When the reaction SiHI2* → SiI2* + H* on Si-terminated Mo3Si(110) precovered with 4.4 Cl per nm² (1.35 nm² cell) is calculated with harmonic transition-state theory on optB88-vdW//rev-vdW-DF2 (remark: the same calculation in rev-vdW-DF2 missed its lab check on clean surfaces' barriers), the log10 of the reverse rate constant in s⁻¹ at 300 °C, per site at unit coverages is 11.1.
When loss of one Cl atom from adsorbed AlClI2 to the surface, forming AlI2* and Cl*, on Al-terminated NiAl(100) is calculated with harmonic transition-state theory on RPBE//rev-vdW-DF2 (remark: an adsorbate has partly split), the log10 of the reverse rate constant in s⁻¹ at 300 °C, per site at unit coverages is 8.2.
We ran harmonic transition-state theory on r²SCAN+rVV10//rev-vdW-DF2 on the reaction Si3H8* → SiH3SiHSiH3* + H* on Si-terminated NiSi2(111) precovered with 1.7 PF3 per nm² (1.15 nm² cell) (remark: the same calculation in rev-vdW-DF2 missed its lab check on clean surfaces' barriers; an adsorbed state may be short-lived) and found that its log10 of the reverse rate constant in s⁻¹ at 300 °C, per site at unit coverages is -1.3.
We ran harmonic transition-state theory on RPBE//rev-vdW-DF2 on the reaction cod* → cyclo[CCH2CH2CHCHCH2CH2CH]* + H* on Al/Cu-terminated θ-CuAl2(101) (cod: 1,5-cyclooctadiene) and found that its log10 of the reverse rate constant in s⁻¹ at 300 °C, per site at unit coverages is 1.1 and its log10 γ at 300 °C, γ = reaction probability per gas-surface collision is -17.9.
We ran harmonic transition-state theory on rev-vdW-DF2 on the reaction Mo(NH3)(PF3)4* → Mo(PF3)4* + NH3* on Mo/N-terminated β-Mo2N(001) (remark: this method missed its lab check on barriers; the program warned about an electronic state; further bonds break past the saddle) and found that its log10 of the reverse rate constant in s⁻¹ at 300 °C, per site at unit coverages is -5.7.
When decomposition of adsorbed W(CO)4 to adsorbed W(CO)3 and adsorbed CO on the W(110) surface is calculated with harmonic transition-state theory on RPBE//rev-vdW-DF2, the log10 of the reverse rate constant in s⁻¹ at 300 °C, per site at unit coverages is 6.4.
We ran harmonic transition-state theory on optB88-vdW//rev-vdW-DF2 on the reaction MoCp2* + O* → Mo(cyclo[CCHCHCHCH])(Cp)* + OH* on Mo(111) (remark: the same calculation in rev-vdW-DF2 missed its lab check on barriers; an adsorbate's ring lies on the surface, and has nearly left its metal) and found that its log10 of the reverse rate constant in s⁻¹ at 300 °C, per site at unit coverages is 6.0.
When the reaction Pt(CH3)2(Cp)* → Pt(CH3)(Cp)* + CH3* on Si-terminated PtSi(011) (axes b < a < c) is calculated with harmonic transition-state theory on rev-vdW-DF2 (remark: this method missed its lab check on barriers; the surface itself rearranges), the log10 of the reverse rate constant in s⁻¹ at 300 °C, per site at unit coverages is -1.8.
We ran harmonic transition-state theory on RPBE//rev-vdW-DF2 on the reaction Ti(NH2)CpCl3* → Ti(HCl)Cp(NH)Cl2* on N/Ti-terminated TiN(100) (remark: a bond is so stretched that an adsorbate may be little more than its pieces; no saddle, and the path may rise further) and found that its log₁₀ of the backward rate constant k_b (s⁻¹) at 300 °C is 10.5.
When CH3C(CH)NC(a) → CH3CCH(a) + CN(a), NiSi(111), Ni/Si termination is calculated with harmonic transition-state theory on r²SCAN+rVV10//rev-vdW-DF2 (remark: the same calculation in rev-vdW-DF2 missed its lab check on barriers), the log10 of the reverse rate constant in s⁻¹ at 300 °C, per site at unit coverages is 0.4.
When the reaction Rh(EtCp)(CO)2* + O* → Rh(CO)2* + cyclo[C(CH2CH3)(O)CHCHCHCH]* on Rh(111) is calculated with harmonic transition-state theory on r²SCAN+rVV10//rev-vdW-DF2 (remark: the same calculation in rev-vdW-DF2 missed its lab check on barriers; a ligand is bound by another atom than usual; the saddle is only one stage's, and another may be higher; DFT didn't follow the whole path; the slab's lower magnetic state isn't used), the log10 of the reverse rate constant in s⁻¹ at 300 °C, per site at unit coverages is 0.1.
We ran harmonic transition-state theory on RPBE//rev-vdW-DF2 on Rh(CO)2* → Rh(CO)* + CO* over RhAl(110) terminated by Al and Rh, Al(CH3) precoverage 5.9 nm⁻² (1.01 nm² cell) (remark: the layer rearranges into a higher form than its reference, and a lower one may exist; the saddle has no imaginary mode on a rigid slab) and found that its log10 of the reverse rate constant in s⁻¹ at 300 °C, per site at unit coverages is 1.4.
We ran harmonic transition-state theory on rev-vdW-DF2 on H abstraction from Si2H6* forming SiH3SiH2* and H* on Ru(0001) functionalized with 2.5 acac per nm² (1.59 nm² cell, acac: acetylacetonate) (remark: this method missed its lab check on clean surfaces' barriers; an adsorbate has partly split) and found that its log10 of the reverse rate constant in s⁻¹ at 300 °C, per site at unit coverages is 12.7.
When the reaction NH3* + O* → NH2* + OH* on Sc/Si-terminated ScSi(010) (axes c < a < b) is calculated with harmonic transition-state theory on RPBE//rev-vdW-DF2, the log10 of the reverse rate constant in s⁻¹ at 300 °C, per site at unit coverages is 5.0.
When the dissociation of adsorbed cyclopentadienylaluminium dichloride into adsorbed AlCl2 and adsorbed cyclopentadienyl on the (110) surface of Al/Ru-terminated RuAl is calculated with harmonic transition-state theory on rev-vdW-DF2 (remark: this method missed its lab check on barriers; a lower minimum than the products' lies just after the saddle), the log10 of the reverse rate constant in s⁻¹ at 300 °C, per site at unit coverages is 10.1.
When the elementary step CCCC(CF2)O* → CCCC(CF)O* + F* on the Al/Cu-terminated η2-CuAl(001) surface, with cell axes ordered b < c < a is calculated with harmonic transition-state theory on r²SCAN+rVV10//rev-vdW-DF2 (remark: the same calculation in rev-vdW-DF2 missed its lab check on barriers; the surface itself rearranges; the saddle has no imaginary mode on a rigid slab; the saddle is mainly another motion than the bond's breaking), the log10 of the reverse rate constant in s⁻¹ at 300 °C, per site at unit coverages is -2.7.
When the reaction HCl* → Cl* + H* on Ru/Si-terminated CsCl-type RuSi(110) precovered with 8.2 Cl per nm² (0.97 nm² cell) is calculated with harmonic transition-state theory on r²SCAN+rVV10//rev-vdW-DF2 (remark: the same calculation in rev-vdW-DF2 missed its lab check on clean surfaces' barriers; the surface itself rearranges; the layer rearranges into a higher form than its reference, and a lower one may exist; the layer rearranges into a lower form than its reference; the layer has a lower arrangement that the search missed; the search may have missed a lower arrangement of the layer), the log10 of the reverse rate constant in s⁻¹ at 300 °C, per site at unit coverages is 9.5.
When the reaction SiH2I2* → SiH2I* + I* on Si-terminated C54-TiSi2(111) precovered with 3.7 N(CH3)2 per nm² (1.36 nm² cell) is calculated with harmonic transition-state theory on rev-vdW-DF2 (remark: this method missed its lab check on clean surfaces' barriers; the layer rearranges into a higher form than its reference, and a lower one may exist), the log10 of the reverse rate constant in s⁻¹ at 300 °C, per site at unit coverages is 2.9.
We ran harmonic transition-state theory on r²SCAN+rVV10//rev-vdW-DF2 on SiH2Cl2* → SiHCl2* + H* on Br-precovered, Si-terminated NbSi2(10-12) (6.5 Br/nm²) (1.53 nm² cell) (remark: the same calculation in rev-vdW-DF2 missed its lab check on clean surfaces' barriers; the surface itself rearranges; the layer rearranges into a higher form than its reference, and a lower one may exist) and found that its log10 of the reverse rate constant in s⁻¹ at 300 °C, per site at unit coverages is 5.5 and its log10 of the reactive sticking coefficient at 300 °C, neglecting site blocking by the layer is -12.5.
We ran harmonic transition-state theory on optB88-vdW//rev-vdW-DF2 on the reaction cyclo[CCCHCHCHCH]* → cyclo[CCCCHCHCH]* + H* on Si-terminated tetragonal WSi2(112) precovered with 14.5 Si per nm² (1.24 nm² cell) (remark: the same calculation in rev-vdW-DF2 missed its lab check on clean surfaces' barriers; the surface itself rearranges; the layer rearranges into a lower form than its reference; the barrier may be far too high, as the path may not begin at the reactant's lowest pose; the search may have missed a lower arrangement of the layer) and found that its log10 of the reverse rate constant in s⁻¹ at 300 °C, per site at unit coverages is -4.9.
When the surface step SiH2Cl2* → SiHCl2* + H* on the Ni termination of δ-Ni2Si(100) (cell axes b < a < c) covered beforehand with 2.9 PF3 per nm² (1.05 nm² cell) is calculated with harmonic transition-state theory on r²SCAN+rVV10//rev-vdW-DF2 (remark: the same calculation in rev-vdW-DF2 missed its lab check on clean surfaces' barriers; the layer rearranges into a higher form than its reference, and a lower one may exist), the log10 of the reverse rate constant in s⁻¹ at 300 °C, per site at unit coverages is 8.2 and the log10 of the reactive sticking coefficient at 300 °C, neglecting site blocking by the layer is 0.0.
When the reaction SiH3Cl* → SiH2Cl* + H* on Si-terminated tetragonal MoSi2(112) precovered with 16.9 F per nm² (1.24 nm² cell) is calculated with harmonic transition-state theory on RPBE//rev-vdW-DF2 (remark: the surface itself rearranges; the layer rearranges into a higher form than its reference, and a lower one may exist; the layer has a lower arrangement that the search missed; may include a further rebuilding of the surface), the log10 of the reverse rate constant in s⁻¹ at 300 °C, per site at unit coverages is 2.3.
When adsorbed SiH4 → adsorbed SiH3 + adsorbed H on Co/Si-terminated CoSi(100) bearing 0.6 iPr-dad ligands per nm² (1.56 nm² cell, iPr-dad: 1,4-diisopropyl-1,4-diazabutadiene) is calculated with harmonic transition-state theory on r²SCAN+rVV10//rev-vdW-DF2 (remark: the same calculation in rev-vdW-DF2 missed its lab check on clean surfaces' barriers; the energy of spin polarization is rev-vdW-DF2's; the saddle has no imaginary mode on a rigid slab; the saddle is mainly another motion than the bond's breaking; the slab's lower magnetic state isn't used), the log10 of the reverse rate constant in s⁻¹ at 300 °C, per site at unit coverages is 5.6.
We ran harmonic transition-state theory on optB88-vdW//rev-vdW-DF2 on the reaction TaH(NH2)Cp2* → Ta(NH2)Cp2* + H* on N-terminated ε-TaN(10-11) (remark: the same calculation in rev-vdW-DF2 missed its lab check on barriers) and found that its log10 of the reverse rate constant in s⁻¹ at 300 °C, per site at unit coverages is 1.7.